Calculated properties

IrRhCdIn (F-43m) was studied in GGA-PBEsol, where its calculated band gap equals 0.00 eV.
In2Au3Sb5 (R3m) was studied in r²SCAN, where its density of states within about 0.2 eV of the Fermi level equals 0.569 states/eV per atom.
Within r²SCAN, rhombohedral Cu3 Si2 (R-3m) (remark: without LO-TO splitting) is found to have a highest zone-center phonon frequency of 342 cm⁻¹.
Ta2Ti3N5 (P-6m2) was studied in HSE, where its formation energy equals -1.45 eV per atom.
SrCuO2 (Cmcm) (-3% biaxial strain in the (010) plane) was studied in GGA-PBEsol, where its volume equals 13.5 Å³ per atom.
tetragonal In2 P1 Sb1 (I-42d) was studied in GGA-PBEsol, where its shear modulus (Hill average) equals 25.52 GPa, its Young's modulus (Hill average) equals 65.97 GPa, its elastic constant C11 equals 75.91 GPa, its elastic constant C12 equals 41.30 GPa, its elastic constant C13 equals 41.97 GPa and its elastic constant C33 equals 74.41 GPa.
Within DFT-LDA, ScTiRh4Ge4 (Cmmm) (remark: doubtful: it includes the strain energy of another functional's geometry) is found to have an energy of mixing from ScRh2Ge2 and TiRh2Ge2 in the I4/mmm structure of 0.949 meV/atom.
Within GGA-PBEsol, dolomite (CaMgC2O6) (+0.5% uniaxial strain along [0001]) is found to have a lowest optical phonon at the zone centre (negative if imaginary) of 149.8 cm⁻¹, a mean lattice thermal conductivity at 300 K of 6.873 W/(m K), a lattice thermal conductivity across the c axis at 300 K of 7.290 W/(m K), a lattice thermal conductivity along the c axis at 300 K of 6.038 W/(m K) and a mean lattice thermal conductivity at 300 K with a single isotope of each element of 6.915 W/(m K). In the lab, unstrained CaMgC2O6 (dolomite, R-3) shows a thermal conductivity of 5.3 W/(m K) (293 K), a thermal conductivity of 4.7 W/(m K) (single crystal, in the basal plane, 298 K) and a thermal conductivity of 4.3 W/(m K) (single crystal, along c, 298 K).